First-principles data

formula, symmetry, system, method, remark, result
CdRhF6, R-3, -, DFT-HSE06, -, calculated gap between filled and empty levels 2.202 eV; largest spin moment on one atom 0.694 μB
Ga7BAs4Sb4, P1, "neutral Ga vacancy (V_Ga) (site 1 of 7), calculated in a cell of 32 atoms", DFT-HSE06, -, calculated gap between filled and empty levels 0.000 eV
ZnCu2GeTe4, I-4, "Co substituting for Ge (Co_Ge), substitution level 1/4", DFT-HSE06, "doubtful: the moment doesn't fit the electron count, so bands are partly filled on this k-mesh", calculated gap between filled and empty levels 0.000 eV; net spin moment of the cell 2.75 μB; largest spin moment on one atom 2.386 μB
RhLi3H4, Cmcm, "Co substituting for Rh (Co_Rh), substitution level 1/8", DFT (LDA), -, calculated gap between filled and empty levels 0.022 eV
Ag5PO4Se, P4/nmm, -, DFT (LDA), -, calculated gap between filled and empty levels 0.186 eV; calculated widest gap near the Fermi level 0.240 eV
Rh3ZrB, Pm-3m, "Pd substituting for Rh (Pd_Rh), substitution level 1/24", DFT-HSE06, -, calculated gap between filled and empty levels 0.000 eV
Al4Ga2P3Sb3, P-4m2, "neutral Al vacancy (V_Al) (site 1 of 2), calculated in a cell of 24 atoms", DFT-r2SCAN, "doubtful: the moment doesn't fit the electron count, so bands are partly filled on this k-mesh", calculated gap between filled and empty levels 0.000 eV
Hg2CdS2Se, C2, "Sb substituting for Se (Sb_Se), substitution level 1/4", r2SCAN+D3(BJ), -, calculated gap between filled and empty levels 0.096 eV